First-principles data

Calculations on the gas-phase reaction SiH3(dmae) → SiH3 + dmae (dmae: 2-dimethylaminoethoxo) with CCSD(T)//PBE0-D3(BJ) (remark: not checked against measurements) yield a bond strength as the dissociation enthalpy at T = 298 K of 469.9 kJ mol⁻¹. With CCSD(T)//PBE0-D3(BJ), we obtain for the gas-phase reaction YBr → Y + Br (remark: not checked against measurements; the program warned about an electronic state) a bond strength as the dissociation enthalpy at T = 298 K of 446.4 kJ mol⁻¹. Calculations on the gas-phase reaction Pt(EtCp)Me3 → PtMe3 + EtCp with CCSD(T)//PBE0-D3(BJ) (remark: not checked against measurements) yield a bond strength as the dissociation enthalpy at T = 298 K of 324.4 kJ mol⁻¹. With CCSD(T)//PBE0-D3(BJ), we obtain for the gas-phase reaction AlH3(OMe2) → AlH3 + Me2O a bond strength as the dissociation enthalpy at T = 298 K of 99.0 kJ mol⁻¹. Calculations on the gas-phase reaction BCl3 → BCl2 + Cl with r²SCAN-D4//PBE0-D3(BJ) (remark: not checked against measurements) yield a bond strength as the dissociation enthalpy at T = 298 K of 481.4 kJ mol⁻¹. Calculations on the gas-phase reaction Cr(C6H6)2 → Cr(C6H6) + C6H6 with CCSD(T)//PBE0-D3(BJ) (remark: not checked against measurements) yield a bond strength as the dissociation enthalpy at T = 298 K of 334.8 kJ mol⁻¹. With ωB97M(2)//PBE0-D3(BJ), we obtain for the gas-phase reaction MoO2Cl2(OMe2) → MoO2Cl2 + Me2O (remark: this method missed its lab check) a bond strength as the dissociation enthalpy at T = 298 K of 49.5 kJ mol⁻¹. With ωB97M(2)//PBE0-D3(BJ), we obtain for the gas-phase reaction Lu(NMe2)3 → Lu(NMe2)2 + NMe2 (remark: not checked against measurements) a bond strength as the dissociation enthalpy at T = 298 K of 330.5 kJ mol⁻¹. Calculations on the gas-phase reaction SbBr → Sb + Br with r²SCAN-D4//PBE0-D3(BJ) yield a bond strength as the dissociation enthalpy at T = 298 K of 267.0 kJ mol⁻¹. With PBE0-D3(BJ), we obtain for the gas-phase reaction MgI → Mg + I (remark: not checked against measurements) a bond strength as the dissociation enthalpy at T = 298 K of 198.7 kJ mol⁻¹ and a ΔS of reaction at T = 298 K and p = 1 bar of 76 J/(mol K). With r²SCAN-D4//PBE0-D3(BJ), we obtain for the gas-phase reaction AlMe2Cl(NCMe) → AlMe2Cl + MeCN (NCMe: acetonitrile) (remark: this method missed its lab check) a bond strength as the dissociation enthalpy at T = 298 K of 86.9 kJ mol⁻¹. Calculations on the gas-phase reaction SiMe2(NMe2)2 → SiMe2(NMe2) + NMe2 with ωB97M-V//PBE0-D3(BJ) (remark: not checked against measurements) yield a bond strength as the dissociation enthalpy at T = 298 K of 406.5 kJ mol⁻¹, a ΔG_rxn at 298 K and 1 bar of 347 kJ mol⁻¹, a ΔG_rxn at 500 K and 1 bar of 305 kJ mol⁻¹ and a ΔG_rxn at 700 K and 1 bar of 265 kJ mol⁻¹. Calculations on the gas-phase reaction MoCl5(OMe) → MoCl5 + OMe with r²SCAN-D4//PBE0-D3(BJ) (remark: not checked against measurements) yield a bond strength as the dissociation enthalpy at T = 298 K of 208.3 kJ mol⁻¹. Calculations on the gas-phase reaction Si(vinyl)(OMe)3 → Si(OMe)3 + vinyl with ωB97M-V//PBE0-D3(BJ) (remark: not checked against measurements) yield a bond strength as the dissociation enthalpy at T = 298 K of 445.7 kJ mol⁻¹, a ΔG_rxn at 298 K and 1 bar of 391 kJ mol⁻¹, a ΔG_rxn at 500 K and 1 bar of 354 kJ mol⁻¹ and a ΔG_rxn at 700 K and 1 bar of 317 kJ mol⁻¹. Calculations on the gas-phase reaction Ga(NMe2) → Ga + NMe2 with ωB97M-V//PBE0-D3(BJ) (remark: not checked against measurements) yield a bond strength as the dissociation enthalpy at T = 298 K of 298.9 kJ mol⁻¹, a ΔG_rxn at 298 K and 1 bar of 260 kJ mol⁻¹, a ΔG_rxn at 500 K and 1 bar of 233 kJ mol⁻¹ and a ΔG_rxn at 700 K and 1 bar of 206 kJ mol⁻¹. With ωB97M(2)//PBE0-D3(BJ), we obtain for the gas-phase reaction MoCl5Br → MoCl5 + Br a bond strength as the dissociation enthalpy at T = 298 K of 71.6 kJ mol⁻¹. With r²SCAN-D4//PBE0-D3(BJ), we obtain for the gas-phase reaction BiMe2Br → BiMe2 + Br (remark: not checked against measurements) a bond strength as the dissociation enthalpy at T = 298 K of 281.7 kJ mol⁻¹. With ωB97M-V//PBE0-D3(BJ), we obtain for the gas-phase reaction Al(SiMe3)Cl2 → AlCl2 + SiMe3 (remark: not checked against measurements) a bond strength as the dissociation enthalpy at T = 298 K of 307.3 kJ mol⁻¹, a ΔG_rxn at 298 K and 1 bar of 259 kJ mol⁻¹, a ΔG_rxn at 500 K and 1 bar of 224 kJ mol⁻¹ and a ΔG_rxn at 700 K and 1 bar of 190 kJ mol⁻¹. Calculations on the gas-phase reaction Mg(C5Me5)2 → Mg(C5Me5) + C5Me5 with ωB97M(2)//PBE0-D3(BJ) (remark: not checked against measurements) yield a bond strength as the dissociation enthalpy at T = 298 K of 308.7 kJ mol⁻¹. With r²SCAN-D4//PBE0-D3(BJ), we obtain for the gas-phase reaction Ti(nBu)Cl3 → TiCl3 + nBu a bond strength as the dissociation enthalpy at T = 298 K of 214.9 kJ mol⁻¹. Calculations on the gas-phase reaction HfCl3(acac) → HfCl3 + acac (acac: acetylacetonato) with ωB97M(2)//PBE0-D3(BJ) (remark: not checked against measurements) yield a bond strength as the dissociation enthalpy at T = 298 K of 536.6 kJ mol⁻¹. Calculations on the gas-phase reaction TiMe4 → TiMe3 + Me with ωB97M(2)//PBE0-D3(BJ) yield a bond strength as the dissociation enthalpy at T = 298 K of 264.1 kJ mol⁻¹. With PBE0-D3(BJ), we obtain for the gas-phase reaction Ni(CO)3(PMe3) → Ni(CO)2(PMe3) + CO (remark: this method missed its lab check) a bond strength as the dissociation enthalpy at T = 298 K of 129.3 kJ mol⁻¹ and a ΔS of reaction at T = 298 K and p = 1 bar of 170 J/(mol K). Calculations on the gas-phase reaction La(thd)3 → La(thd)2 + thd (thd: 2,2,6,6-tetramethyl-3,5-heptanedionato) with PBE0-D3(BJ) (remark: not checked against measurements; the functionals disagree widely) yield a bond strength as the dissociation enthalpy at T = 298 K of 491.6 kJ mol⁻¹ and a ΔS of reaction at T = 298 K and p = 1 bar of 226 J/(mol K).